crystal  system  theory  remark  result
the hcp Ru(0001) / 3 atomic planes of Ta-terminated rock-salt TaN(111) / CsCl-type NiAl(110) junction  listed from the bottom up, matched at 21:16:11 surface cells, strained by up to 2.9%, each crystal's close-packed rows turned from the last one's by 11° then 11°  PBEsol + Landauer transport  the same calculation in r2SCAN missed its lab check on sharp joins of pure metals; an idealized interface  specific resistance 1.45 fΩ m²; mean electron reflection probability (incident from the lower Ru) 73.6 %; mean electron reflection probability (incident from the upper NiAl) 56.3 %; Landauer conductance per area 0.4474 ×10¹⁵ S/m²
fcc Rh(111) / Ir2Si-terminated MnP-type IrSi(101) junction  listed from the bottom up, matched at 12:3 surface cells, strained by up to 2.4%, close-packed rows parallel  r2SCAN + Landauer transport  this method missed its lab check on sharp joins of pure metals; an idealized interface; may not be converged; it has moments that may be an artifact; a lower structure may exist  specific resistance 5.61 fΩ m²; mean electron reflection probability (incident from the lower Rh) 94.3 %; mean electron reflection probability (incident from the upper IrSi) 43.2 %; Landauer conductance per area 0.1225 ×10¹⁵ S/m²
Σ61 (954)[-111] symmetric tilt grain boundary in fcc Rh  -  LAK + Landauer transport  the same calculation in r2SCAN missed its lab check  specific resistance 0.385 fΩ m²; mean electron reflection probability 47.3 %; Landauer conductance per area 1.227 ×10¹⁵ S/m²
hcp Ru bicrystal boundary of symmetric tilt type, GB plane (11-25), tilt axis [1-100]  -  LAK + Landauer transport  the same calculation in r2SCAN missed its lab check  specific resistance 0.643 fΩ m²; mean electron reflection probability 53.2 %; Landauer conductance per area 0.8279 ×10¹⁵ S/m²
CSL Σ=3 asymmetric tilt boundary in fcc Cu, with (7 7 -11) of one grain facing (-5 -5 13) of the other and a common [1-10] tilt axis  -  r2SCAN + Landauer transport  this method missed its lab check; a lower structure may exist  specific resistance 0.113 fΩ m²; mean electron reflection probability (incident from the (7 7 -11) grain) 10.8 %; mean electron reflection probability (incident from the (-5 -5 13) grain) 11.9 %; Landauer conductance per area 0.9993 ×10¹⁵ S/m²
(338)/[1-10] STGB in C11b MoSi2  -  r2SCAN + Landauer transport  this method missed its lab check on pure metals' clean boundaries; sensitive to the cell, as the crystal has few channels; may not be converged  specific resistance 5.05 fΩ m²; mean electron reflection probability 40.3 %; Landauer conductance per area 0.07976 ×10¹⁵ S/m²
D023 Al3Zr(114) / 7 atomic planes of Ta-terminated rock-salt TaN(111) / D023 Al3Zr(114) junction  listed from the bottom up, matched at 1:7:1 surface cells, strained by up to 3.5%, each crystal's close-packed rows turned from the last one's by 26° then 26°, the two leads aligned  LAK + Landauer transport  the same calculation in r2SCAN missed its lab check on sharp joins of pure metals; an idealized interface  specific resistance 3.69 fΩ m²; mean electron reflection probability 58.9 %; Landauer conductance per area 0.1596 ×10¹⁵ S/m²
Σ3 (552)/(112)[1-10] asymmetric tilt interface of CsCl-structured RuAl  -  PBEsol + Landauer transport  the same calculation in r2SCAN missed its lab check on pure metals' clean boundaries; its magnetic state is unsure  specific resistance 1.52 fΩ m²; mean electron reflection probability (incident from the (552) grain) 67.7 %; mean electron reflection probability (incident from the (112) grain) 67.4 %; Landauer conductance per area 0.4455 ×10¹⁵ S/m²
Σ51 (551)[1-10] symmetric tilt grain boundary in rock-salt ZrN  -  r2SCAN + Landauer transport  this method missed its lab check on pure metals' clean boundaries; may not be converged  specific resistance 0.644 fΩ m²; mean electron reflection probability 42.3 %; Landauer conductance per area 0.6565 ×10¹⁵ S/m²
Σ13 (320)[001] symmetric tilt grain boundary in bcc Mo  -  r2SCAN + Landauer transport  this method missed its lab check  specific resistance 0.676 fΩ m²; mean electron reflection probability 44.6 %; Landauer conductance per area 0.6593 ×10¹⁵ S/m²
Σ27 (552)[1-10] symmetric tilt grain boundary in fcc Ir  -  r2SCAN + Landauer transport  this method missed its lab check  specific resistance 0.645 fΩ m²; mean electron reflection probability 56.1 %; Landauer conductance per area 0.8686 ×10¹⁵ S/m²
(111) fcc Cu/(001) C49 ZrSi2 heterojunction  listed from the bottom up, matched at 19:4 surface cells, strained by up to 2.4%, each crystal's close-packed rows turned from the last one's by 1°  PBEsol + Landauer transport  the same calculation in r2SCAN missed its lab check on sharp joins of pure metals; an idealized interface; may not be converged  specific resistance 5.07 fΩ m²; mean electron reflection probability (incident from the lower Cu) 87.0 %; mean electron reflection probability (incident from the upper ZrSi2) 60.7 %; Landauer conductance per area 0.1456 ×10¹⁵ S/m²
rock-salt TiC(001) / hcp Ru(0001) junction  listed from the bottom up, matched at 10:15 surface cells, strained by up to 1.3%, each crystal's close-packed rows turned from the last one's by 4°  PBEsol + Landauer transport  the same calculation in r2SCAN missed its lab check on sharp joins of pure metals; an idealized interface  specific resistance 5.31 fΩ m²; mean electron reflection probability (incident from the lower TiC) 54.5 %; mean electron reflection probability (incident from the upper Ru) 91.8 %; Landauer conductance per area 0.1378 ×10¹⁵ S/m²
the Σ21 (541)[-111] symmetric tilt grain boundary in fcc Ag  -  r2SCAN + Landauer transport  this method missed its lab check  specific resistance 0.102 fΩ m²; mean electron reflection probability 8.44 %; Landauer conductance per area 0.8233 ×10¹⁵ S/m²
fcc Al(111)/TiN(111)/fcc Al(111) junction with 7 atomic layers of N-terminated rock-salt TiN  listed from the bottom up, strained by up to 3.7%, close-packed rows parallel, the two leads aligned  PBEsol + Landauer transport  the same calculation in r2SCAN missed its lab check on sharp joins of pure metals; an idealized interface  specific resistance 2.38 fΩ m²; mean electron reflection probability 77.0 %; Landauer conductance per area 0.3242 ×10¹⁵ S/m²
contact between two (110) faces of WSi2 in the C11b structure separated by 2.8 oxygen atoms per square nanometre  listed from the bottom up, close-packed rows parallel  r2SCAN + Landauer transport  this method missed its lab check on sharp joins of pure metals; an idealized interface; sensitive to the cell, as the crystal has few channels; a lower structure may exist  specific resistance 12.9 fΩ m²; mean electron reflection probability 63.0 %; Landauer conductance per area 0.04870 ×10¹⁵ S/m²
junction between (0001)-oriented hcp Ru and (111)-oriented fcc Ir  mean of 3 small samples, listed from the bottom up, strained by up to 0.3%, close-packed rows parallel, with about 50% of the atoms exchanged at random between the two interfacial planes  r2SCAN + Landauer transport  this method missed its lab check on sharp joins of pure metals; the mixing is imposed, and needn't be stable  specific resistance 0.318 fΩ m²
junction between (0001)-oriented hcp Ti and (111)-oriented fcc Cu  listed from the bottom up, matched at 3:4 surface cells, strained by up to 0.3%, each crystal's close-packed rows turned from the last one's by 30°  r2SCAN + Landauer transport  this method missed its lab check; an idealized interface; may not be converged  specific resistance 4.80 fΩ m²; mean electron reflection probability (incident from the lower Ti) 75.8 %; mean electron reflection probability (incident from the upper Cu) 85.0 %; Landauer conductance per area 0.1674 ×10¹⁵ S/m²
Σ99 (557)[1-10] symmetric tilt grain boundary in rock-salt TiN  -  r2SCAN + Landauer transport  this method missed its lab check on pure metals' clean boundaries; may not be converged  specific resistance 0.980 fΩ m²; mean electron reflection probability 56.2 %; Landauer conductance per area 0.5737 ×10¹⁵ S/m²
bcc-W(110)/B1-TiN(001)/bcc-W(110) trilayer with 2 atomic layers of TiN  listed from the bottom up, matched at 15:12:15 surface cells, strained by up to 2.2%, each crystal's close-packed rows turned from the last one's by 8° then 8°  LAK + Landauer transport  the same calculation in r2SCAN missed its lab check on sharp joins of pure metals; an idealized interface  specific resistance 2.45 fΩ m²; mean electron reflection probability 63.0 %; Landauer conductance per area 0.2572 ×10¹⁵ S/m²
the MnP-type NiSi(010) / 4 atomic planes of bcc Ta(110) / MnP-type NiSi(010) junction  listed from the bottom up, matched at 3:11:3 surface cells, strained by up to 1.1%, each crystal's close-packed rows turned from the last one's by 7° then 7°  LAK + Landauer transport  the same calculation in r2SCAN missed its lab check on sharp joins of pure metals; an idealized interface; a lower structure may exist  specific resistance 3.31 fΩ m²; mean electron reflection probability 64.6 %; Landauer conductance per area 0.1955 ×10¹⁵ S/m²
fcc Cu(111) / L10 TiAl(101) junction  listed from the bottom up, matched at 18:7 surface cells, strained by up to 1%, each crystal's close-packed rows turned from the last one's by 19°  LDA + Landauer transport  the same calculation in r2SCAN missed its lab check on sharp joins of pure metals; an idealized interface; its magnetic state is unsure  specific resistance 1.11 fΩ m²; mean electron reflection probability (incident from the lower Cu) 57.9 %; mean electron reflection probability (incident from the upper TiAl) 46.2 %; Landauer conductance per area 0.4696 ×10¹⁵ S/m²
Σ19 (331)[1-10] symmetric tilt grain boundary in CsCl-type NiAl  -  r2SCAN + Landauer transport  this method missed its lab check on pure metals' clean boundaries; a lower structure may exist  specific resistance 0.890 fΩ m²; mean electron reflection probability 48.3 %; Landauer conductance per area 0.5423 ×10¹⁵ S/m²
the fcc Cu(111) / B32 LiAl(110) junction  listed from the bottom up, matched at 10:2 surface cells, strained by up to 1.2%, each crystal's close-packed rows turned from the last one's by 6°  r2SCAN + Landauer transport  this method missed its lab check on sharp joins of pure metals; an idealized interface; sensitive to the cell, as the crystal has few channels  specific resistance 10.7 fΩ m²; mean electron reflection probability (incident from the lower Cu) 93.5 %; mean electron reflection probability (incident from the upper LiAl) 62.0 %; Landauer conductance per area 0.07234 ×10¹⁵ S/m²